First-principles data

Formula; Symmetry; Case; Functional; Remark; Result
face-centered cubic iridium; -; Ta(Ir) center; RPBE; the same calculation in PBEsol missed its lab check; one third of the trace of the isotropic elastic dipole tensor, Tr(P)/3 (positive if the defect expands the lattice) 6.2 eV
bcc tungsten; -; Al(W) center; RPBE; the same calculation in PBEsol missed its lab check; one third of the trace of the isotropic elastic dipole tensor, Tr(P)/3 (positive if the defect expands the lattice) -2.4 eV
MgO; Fm-3m; F on O's site, in its lowest form at each charge; HSE06; not checked against measurements; elastic dipole P at charge +1, Fermi level at the valence band maximum, with P_ij = P δ_ij (positive for expansion of the host) 2.1 eV
fcc platinum; -; C(i) center, in the lowest form on its migration path; RPBE; the same calculation in PBEsol missed its lab check; one third of the trace of the isotropic elastic dipole tensor, Tr(P)/3 (positive if the defect expands the lattice) 16.9 eV
diamond-cubic Ge; Fd-3m; interstitial Ca, in the lowest form on its migration path; PBEsol; the same calculation in r2SCAN missed its lab check; elastic dipole P at charge +2, Fermi level at the valence band maximum, with P_ij = P δ_ij (positive for expansion of the host) 12.4 eV
L12 Al3Sc; Pm-3m; Mg on Sc's site; r2SCAN; not checked against measurements; one third of the trace of the isotropic elastic dipole tensor, Tr(P)/3 (positive if the defect expands the lattice) 0.7 eV
zincblende silicon carbide; -; N(C) center, in its lowest form at each charge; DD-r2SCAN; not checked against measurements; elastic dipole P at charge +1, Fermi level at the valence band maximum, with P_ij = P δ_ij (positive for expansion of the host) -4.2 eV
β-Si3N4; P63/m; interstitial Au, in the lowest form on its migration path; PBEsol; not checked against measurements; elastic dipole P at charge -1, Fermi level at the valence band maximum, with P_ij = P δ_ij (positive for expansion of the host) 6.9 eV
rocksalt titanium nitride; -; Cl(N) center; PBEsol; not checked against measurements; one third of the trace of the isotropic elastic dipole tensor, Tr(P)/3 (positive if the defect expands the lattice) 21.1 eV
fluorite-type cobalt disilicide; -; Sn(Si) center; RPBE; not checked against measurements; one third of the trace of the isotropic elastic dipole tensor, Tr(P)/3 (positive if the defect expands the lattice) 11.8 eV
zincblende boron arsenide; -; As(B) center, in its lowest form at each charge; r2SCAN; not checked against measurements; elastic dipole P at charge +2, Fermi level at the valence band maximum, with P_ij = P δ_ij (positive for expansion of the host) 15.5 eV
copper; Fm-3m, no. 225; Li(Cu) center; r2SCAN; the same calculation in PBEsol missed its lab check; one third of the trace of the isotropic elastic dipole tensor, Tr(P)/3 (positive if the defect expands the lattice) 0.4 eV
zincblende gallium phosphide; F-43m, no. 216; Ga(i) center, in its lowest form at each charge; DD-r2SCAN; not checked against measurements; elastic dipole P at charge +3, Fermi level at the valence band maximum, with P_ij = P δ_ij (positive for expansion of the host) 13.5 eV
diamond cubic Si; Fd-3m; interstitial Ru, in its lowest form at each charge; DD-r2SCAN; -; isotropic elastic dipole in charge state 0 (positive for lattice expansion) 1.6 eV
B2 NiAl; Pm-3m; Rh on Al's site; RPBE; not checked against measurements; one third of the trace of the isotropic elastic dipole tensor, Tr(P)/3 (positive if the defect expands the lattice) 1.5 eV
boron nitride; F-43m, no. 216; Fe(B) center, in its lowest form at each charge; DD-r2SCAN; not checked against measurements; elastic dipole P at charge +1, Fermi level at the valence band maximum, with P_ij = P δ_ij (positive for expansion of the host) 19.2 eV